At the PBEsol level, O_N in VTiCN (space group R3m) (25% O) shows a DOS near EF (about ±0.4 eV) of 0.364 states/eV per atom.